First-principles data

CsCl-type NiMn
functional: r²SCAN
electronic DOS in a window of about ±0.4 eV centered on the Fermi energy: 0.439 states/eV per atom
near-EF spin polarization: -28.64 %
largest single-site spin moment (m_max): 3.830 μB

Au2Ag7InSn2 [Amm2, No. 38]
functional: GGA-PBEsol
electronic DOS in a window of about ±0.4 eV centered on the Fermi energy: 0.287 states/eV per atom
mixing energy relative to Au2Ag7Sn3 and Au2Ag7In3 in the Amm2 structure: 4.941 meV atom⁻¹

MAX-phase Nb2GaC, Al_Ga center, doped with 12.5% aluminum
functional: GGA-PBEsol
electronic DOS in a window of about ±0.4 eV centered on the Fermi energy: 0.402 states/eV per atom

Pt3S2Se4 [P3m1, No. 156]
functional: optB88-vdW
electronic DOS in a window of about ±0.4 eV centered on the Fermi energy: 0.208 states/eV per atom

Mo2SeTe3 [Pm]
functional: PBE+D3(BJ)
electronic DOS in a window of about ±0.4 eV centered on the Fermi energy: 0.361 states/eV per atom

ordered W0.5Mo1.5N [Pmm2, No. 25], C_i^{×} center, calculated in a cell of 24 atoms
functional: GGA-PBE
electronic DOS in a window of about ±0.4 eV centered on the Fermi energy: 0.527 states/eV per atom

TiVO4 [I-4m2, No. 119]
functional: rSCAN
electronic DOS in a window of about ±0.4 eV centered on the Fermi energy: 0.419 states/eV per atom
near-EF spin polarization: 98.71 %
largest single-site spin moment (m_max): 1.029 μB

Hf2CN [R-3m, No. 166], Zr_Hf center (next to 6 C), -0.5% biaxial strain in the (0001) plane (cubic {111}), 25% Zr substitution
functional: GGA-PBE
electronic DOS in a window of about ±0.4 eV centered on the Fermi energy: 0.242 states/eV per atom

GaAl5N5P [P3m1, No. 156], Cd_Al center (site 2 of 5), site fraction 1/15
functional: r²SCAN
electronic DOS in a window of about ±0.4 eV centered on the Fermi energy: 0.027 states/eV per atom

TaNb5CN2 [Cm, No. 8]
functional: GGA-PBEsol
electronic DOS in a window of about ±0.4 eV centered on the Fermi energy: 0.370 states/eV per atom

Fe3CoB4 [Amm2]
functional: GGA-PBEsol
electronic DOS in a window of about ±0.4 eV centered on the Fermi energy: 0.753 states/eV per atom
near-EF spin polarization: -42.01 %
largest single-site spin moment (m_max): 0.999 μB

CSi3 [Pm]
functional: RPBE
electronic DOS in a window of about ±0.4 eV centered on the Fermi energy: 0.181 states/eV per atom

TaWSe4 [P-6m2, No. 187], Vac_Se^{×} center (next to 3 Ta), calculated in a cell of 24 atoms
functional: LDA
remark: doubtful
electronic DOS in a window of about ±0.4 eV centered on the Fermi energy: 0.335 states/eV per atom

tetragonal BaFe2As2, P_As center, doped with 25% phosphorus
functional: vdW-DF-cx
remark: doubtful
electronic DOS in a window of about ±0.4 eV centered on the Fermi energy: 0.733 states/eV per atom

Si3CSn2 [P3m1, No. 156], In_Si center (next to 1 Si and 3 Sn), site fraction 1/12
functional: LDA
electronic DOS in a window of about ±0.4 eV centered on the Fermi energy: 0.215 states/eV per atom

ordered PtGe0.5Si0.5 [Pm, No. 6]
functional: LDA
electronic DOS in a window of about ±0.4 eV centered on the Fermi energy: 0.275 states/eV per atom

CoSi2 [I4/mmm, No. 139], Co_i^{×} center, 24-atom simulation cell, -1.2% equibiaxial strain parallel to (001)
functional: SCAN
electronic DOS in a window of about ±0.4 eV centered on the Fermi energy: 0.319 states/eV per atom

LaCoAl4 [Pmma, No. 51]
functional: GGA-PBE
electronic DOS in a window of about ±0.4 eV centered on the Fermi energy: 0.300 states/eV per atom

WGeSi [Ibam, No. 72]
functional: LDA
electronic DOS in a window of about ±0.4 eV centered on the Fermi energy: 0.199 states/eV per atom

SrPt2 [Fd-3m], neutral Pt vacancy, 24-atom cell
functional: r²SCAN
electronic DOS in a window of about ±0.4 eV centered on the Fermi energy: 0.503 states/eV per atom

TaMoS3Se [P3m1, No. 156], I_S center (site 1 of 3), site fraction 1/12
functional: PBE+D3(BJ)
electronic DOS in a window of about ±0.4 eV centered on the Fermi energy: 0.261 states/eV per atom

ordered Mo0.5W0.5Si2 [Cmmm, No. 65]
functional: AM05
electronic DOS in a window of about ±0.4 eV centered on the Fermi energy: 0.132 states/eV per atom

Zr8N5 [P-4m2, No. 115], Sn_Zr center (site 1 of 4), doped with 12.5% tin
functional: GGA-PBEsol
electronic DOS in a window of about ±0.4 eV centered on the Fermi energy: 0.480 states/eV per atom

Hf3P2 [Pnma, No. 62], Nb_Hf center (site 1 of 3), site fraction 1/24
functional: GGA-PBEsol
electronic DOS in a window of about ±0.4 eV centered on the Fermi energy: 0.459 states/eV per atom

Ti3WCu4 [I4mm]
functional: GGA-PBE
electronic DOS in a window of about ±0.4 eV centered on the Fermi energy: 0.712 states/eV per atom
mixing energy relative to TiCu and WCu in the P4/nmm structure: -1.496 meV atom⁻¹

Sn3Si5Ge4 [P31m]
functional: r²SCAN
electronic DOS in a window of about ±0.4 eV centered on the Fermi energy: 0.061 states/eV per atom
mixing energy relative to SnGe3 and SnSi3 in the P3m1 structure: 16.73 meV atom⁻¹

RuCuAl4 [P4/mmm, No. 123]
functional: GGA-PBEsol
electronic DOS in a window of about ±0.4 eV centered on the Fermi energy: 0.480 states/eV per atom

ordered Sn0.25Si0.25Ge0.5 [R3m, No. 160], F_i^{×} center, calculated in a cell of 32 atoms
functional: GGA-PBEsol
electronic DOS in a window of about ±0.4 eV centered on the Fermi energy: 0.102 states/eV per atom

ordered Hf0.5Zr0.5H2 [C2/m, No. 12], Hf_Zr^{×} center, calculated in a cell of 24 atoms
functional: RPBE
electronic DOS in a window of about ±0.4 eV centered on the Fermi energy: 0.216 states/eV per atom

stannite Cu2MnSnS4, Cd_Cu center, site fraction 1/8
functional: r²SCAN
electronic DOS in a window of about ±0.4 eV centered on the Fermi energy: 0.146 states/eV per atom
near-EF spin polarization: -54.67 %
total magnetization of the cell: 19.02 μB
largest single-site spin moment (m_max): 3.978 μB

Ge2SiC [P-4m2, No. 115]
functional: GFN1-xTB (tight binding)
electronic DOS in a window of about ±0.4 eV centered on the Fermi energy: 0.139 states/eV per atom

Hf3Si2 [P4/mbm], Zr substituting for Hf (6-fold site), 1 in 18
functional: GGA-PBEsol
electronic DOS in a window of about ±0.4 eV centered on the Fermi energy: 0.657 states/eV per atom